Within RPBE on r2SCAN geometries, Ru migration by the vacancy mechanism in WC (P-6m2) (on W's site, paired with a vacancy of W) (remark: not checked against measurements; activation energies built on it missed their lab check) is found to have a migration barrier within the (001) plane of 4.01 eV, an E_m (3D), upper bound of 4.09 eV and a highest saddle-point energy for solute jumps, relative to the most stable solute–vacancy pair of 4.01 eV.
Within transition-state theory on ωB97M-V//r2SCAN+rVV10, the reaction O-H* + SiMe3(NEt2) → O-SiMe3* + HNEt2 (SiMe3(NEt2) = (diethylamino)trimethylsilane) on methylated a-SiO2 slab modeling SiOCH, bearing 2.8 Si-CH3 groups and 1.4 OH groups per nm² (1.45 nm² cell, gas at 10 Pa) (remark: r2SCAN+rVV10 missed its lab check on sticking probabilities; one patch of a glass that a learned potential made; the slab may have a lower form) is found to have an Arrhenius parameter E_a for the rate constant from the adsorbed state at 250 °C of 0.50 eV, a common logarithm of the forward reaction rate coefficient (per second, from the adsorbed state) at 250 °C of 6.8, a log10 of the rate constant of the reverse reaction in s⁻¹ at 250 °C of -0.1 and a log10 of the fraction of impinging molecules that react at 250 °C of -4.5.
one W atom on a free-standing trigonal-prismatic (1H) MoS2 monolayer missing one S atom from its upper face was studied in r2SCAN+rVV10 (remark: not checked against measurements; from below, a trap on the path costs more to leave; assumes that the spin changes freely), where its through-layer migration barrier for an atom landing on the upper face, relative to its landing site equals 3.10 eV and its penetration barrier from below, relative to the landing site equals 2.56 eV.
rutile TiO2 ((100) film clamped to the lattice of RuO2, space group Pnn2, the ideal rutile cell's axes) was studied in PBEsol (remark: not checked against measurements; the cell is polar, so this may be a frozen ferroelectric's response; undoped rutile TiO2 comes out much too soft), where its ionic polarisation using formal charges equals 37.0 μC cm⁻².
Within rev-vdW-DF2, the loss of one H atom from adsorbed CH2N to the Mo(110) surface, leaving HCN* and H* is found to have a d_TS(C-H), breaking bond of 1.35 Å, a transition-state imaginary-mode wavenumber with immobile slab atoms, sign dropped of 372 cm^-1, a q_Bader(ads) at the TS of -1.29 e and a zero-point energy correction to the forward activation energy of -0.16 eV.
Within RPBE//rev-vdW-DF2, Ir(211) with adsorbed CHCHCHCHC (remark: the same calculation in rev-vdW-DF2 missed its lab check) is found to have an E_f (vs. CH4(g), H2(g)) of 5.62 eV.
Within r2SCAN+rVV10, (2,4-dimethylpentadienyl)(ethylcyclopentadienyl)ruthenium adsorbed on W(110), with half a layer of O in threefold hollows (2×1) (coverage 0.88 per nm², intact) is found to have an adsorbate charge state from Bader charge analysis (net charge, electron gain negative) of 0.16 e and a work function change upon adsorption of -1.29 eV.
interstitial H2 in an amorphous In–Ga–Zn oxide with atomic ratio In:Ga:Zn = 5:1:3 was studied in HISS (remark: a learned potential made the glass; not checked against measurements), where its std. dev. among sites neighboring voids of the lowest single-hop activation barrier from H2 to one metal-coordinated H plus a hydroxyl (charge 0) equals 0.17 eV and its SD of the minimum one-step H2 hopping barrier across sites bordering voids (charge state 0) equals 0.63 eV.
Within rev-vdW-DF2//r2SCAN+rVV10, the reaction O-H* + HfCp2Me2 → O-Hf(C5H5)Me2* + CpH (HfCp2Me2 = bis(cyclopentadienyl)dimethylhafnium) at a full inhibitor layer of (dimethylamino)trimethylsilane (bound by SiMe3(NMe2) + H* → SiC3H9* + C2H7N; 2.5 per nm²), less one molecule per cell, on amorphous HfO2 with 6.7 OH per nm² (1.19 nm² cell) (remark: not checked against measurements; from a constrained structure, not a true saddle; one patch of a glass that a learned potential made) is found to have a saddle-point energy relative to the isolated reactants of 1.47 eV, an E_a from the adsorbed state of 2.34 eV and an increase in TS energy caused by the inhibitor, relative to the uninhibited surface, each at its best site of 1.24 eV.
polar orthorhombic (Pca21) Hf0.5Zr0.5O2 with Sc on 6.25% of the cation sites and compensating vacancies on 1.56% of the O sites ((111) film at +1% biaxial strain, one quasi-random Hf15Zr15Sc2O63 cell, single domain, axis 1 the long one and 3 along the polarization as counted from fluorite) was studied in r2SCAN (remark: not checked against measurements), where its elastic stiffness coefficient c44 (Voigt notation) equals 81 GPa, its elastic stiffness coefficient c55 (Voigt notation) equals 72 GPa and its elastic stiffness coefficient c66 (Voigt notation) equals 110 GPa.
Within r2SCAN on r2SCAN+rVV10 geometries, substitutional Na on the Pb site at the (101)-oriented head-to-tail 90° domain wall of tetragonal PbTiO3 (charge -1, defect at (0, 0, 0) of the non-polar parent's cell, one defect per 89 Å² of wall) (remark: not checked against measurements; a lower bound) is found to have a domain-wall motion barrier without the defect, for the same wall area of 0.047 eV.
Within r2SCAN with HSE06 band edges, Ca substituting for In (Ca_In) in indium gallium zinc oxide (R3m, rhombohedral) (with the pure elements as reservoirs) (remark: not checked against measurements) is found to have an energy of defect formation with the Fermi level at the gap centre of -1.31 eV and an energetically most favorable charge state, Fermi level halfway between VBM and CBM of -1 e.
Within PBEsol, monolayer WSe2 with an adsorbed W_5 cluster (unreacted with the surface) (remark: the same calculation in r2SCAN+rVV10 missed its lab check) is found to have an energy of the heaped or upright form less the flat-lying form of -2.57 eV.
Within RPBE ΔSCF on r2SCAN+rVV10 geometries, a surface Ti atom (bonded to 5 N, and to S of the adsorbate; 0.1 Å below the adsorbate-free surface's top heavy atom) beside intact adsorbed BuSH on bare TiN(100) (coverage 0.86 per nm²) (remark: its lab check passed, but had no case like this) is found to have a titanium 2p3/2 core-electron binding energy shift (ΔCEBE) from the same level in the substrate of 0.05 eV.
the reaction AlHI2* → AlHI* + I* on Al/Sc-terminated Al3Sc(111) was studied in rev-vdW-DF2 (remark: this method puts whole depositions too far uphill), where its surface reaction energy ΔE, each adsorbate in its own cell equals -0.20 eV.
Within PBEsol ΔSCF on r2SCAN+rVV10 geometries, a Cl atom (in Cl4Si2; bonded to Si; Cl-Si 2.11 Å; one of 3 alike) of the adsorbed product of the step N-H* + N-Si(SiCl3)Cl2* → (N)2Si(SiCl3)Cl* + HCl (earlier: Si2Cl6 binds at N-H and loses Cl as HCl; SiCl3 = trichlorosilyl) on NH2/NH-terminated β-Si3N4(0001) with 6.0 NH2 nm⁻² and 6.0 NH nm⁻² (coverage 0.67 per nm²) (remark: its lab check passed, but had no case like this; the product may have lower forms) is found to have an E_B(Cl 2p3/2) (adsorbate-free surface E_vac = 0, calibrated to one experimental line) of 203.17 eV.
Within PBEsol, rutile-structured TiO2 with Ti-site Si substitution (1 in 8 f.u.) ((110) film at +2% biaxial strain, space group P1, the ideal rutile cell's axes a ≤ b) (remark: the same calculation in PBEsol on the r2SCAN+rVV10 structure missed its lab check; for one orientation of the dopants) is found to have an electronic contribution to the permittivity along a of 6.59, an ε^∞_bb of 6.60 and an ε_∞ along c of 8.00.
Within r2SCAN+rVV10//rev-vdW-DF2, the reaction cyclo[CCCCHCH]* → CCHCHCC* on Ru(10-15) (remark: the same calculation in rev-vdW-DF2 missed its lab check) is found to have an activation barrier relative to the adsorbed reactant of 0.20 eV.
Experiment gives CoSi2 (Fm-3m) a work function of 4.4 eV (approximate mid-value of reported values). Within RPBE//rev-vdW-DF2, the (111) surface of CoSi2 (Fm-3m) (outer planes as cut: Si/Si/Co/Si at depths of 0.0/1.5/2.3/3.1 Å) (remark: not checked against measurements) is found to have a work function of 5.39 eV.
An O atom (neighbours In at 2.05 Å (which has 4 O), In at 2.07 Å (5 O), In at 2.08 Å (5 O)) in In2O3 in the amorphous state (defect-free, quenched sample 2, 1 eV broadening, energy scale calibrated to ZnO's measured peak) was studied in r2SCAN with half a core hole (remark: such values missed their lab check; a learned potential made the glass), where its leading-edge position of the O K-edge XAS at σ_abs = 0.25 Mb equals 531.26 eV, its intensity-weighted mean energy of the O K-edge absorption (528–548 eV) equals 538.44 eV, its oxygen K-edge absorption peak energy (1st of 2 peaks) equals 534.1 eV and its O K-edge photoabsorption peak location (no. 2 of 2) equals 539.2 eV.
the gas-phase dissociative electron attachment e⁻ + Sn(iPr)(NMe2) → Sn(iPr) + NMe2⁻ was studied in ωB97M-V//ωB97X-D3(BJ) (remark: not checked against measurements), where its thermochemical onset at 0 K equals 2.22 eV.
the gas-phase reaction IrBr3 + SiH4 → IrHBr2 + SiH3Br was studied in r2SCAN-D4//PBE0-D3(BJ) (remark: not checked against measurements; a ground state's spin is unsure), where its molar enthalpy of reaction, Δ_rH_m, at 298 K equals -68.6 kJ mol⁻¹.
the gas-phase dissociative electron attachment e⁻ + As(OEt)2 → As(OEt)⁻ + OEt was studied in CCSD(T)//ωB97X-D3(BJ) (remark: not checked against measurements; a structure keeps a stray imaginary mode), where its thermochemical onset at 0 K equals 2.19 eV.
the gas-phase dissociative ionization e⁻ + IrMeF → IrMe + F⁺ + 2 e⁻ was studied in ωB97M-V//ωB97X-D3(BJ) (remark: not checked against measurements; a ground state's spin is unsure), where its thermochemical onset at 0 K equals 21.51 eV.